1. aragonite-type SrCO3, 300 K: r²SCAN Λ_median of heat-carrying phonons 13 nm, median group speed of heat-conducting phonon modes 2.7 km/s, median heat-carrier lifetime 4.3 ps
2. Na2TiO3 in C2/c, No. 15, 300 K: r²SCAN Λ_median of heat-carrying phonons 27 nm, median group speed of heat-conducting phonon modes 3.5 km/s, median heat-carrier lifetime 6.4 ps